Simulation summary

crystal  symmetry  theory  remark  formation enthalpy [eV/atom]
orthorhombic NbCo  Pnma, No. 62  PET-OMat-S (machine-learned potential)  -  -0.14
tetragonal ErAu$_{4}$  I4/m, No. 87  BEEF-vdW  doubtful: it includes the strain energy of another functional's geometry  -0.48
tetragonal InSn$_{3}$  I4/mmm, No. 139  PBEsol  -  0.00
Sn3P2Se6  P-3  MS2  doubtful: it includes the strain energy of another functional's geometry  -0.17
tetragonal Nb$_{2}$MoW$_{3}$Cr$_{2}$N$_{4}$  I4mm, No. 107  SevenNet-l3i5 (machine-learned potential)  -  -0.47
V2IrC  P63/mmc  PBEsol  -  -0.60
Ga3Al2N2Sb3  Cm  HSE06  doubtful: it includes the strain energy of another functional's geometry  -0.05
tetragonal Ni$_{4}$ZrTi$_{3}$  I4/mmm, No. 139  SevenNet-l3i5 (machine-learned potential)  -  -0.36
Cs4RhO4  C2/m  PBEsol  -  -1.20
hexagonal Mg$_{2}$Ge$_{3}$O$_{8}$  P6$_{3}$mc, No. 186  r2SCAN+D3(BJ)-ATM  -  -2.21
monoclinic Au$_{8}$Ga$_{2}$Sb  C2/m, No. 12  LDA  -  -0.06
orthorhombic Ti$_{6}$Mo$_{2}$AlCo$_{3}$  Cmmm, No. 65  PET-OMat-S (machine-learned potential)  -  -0.29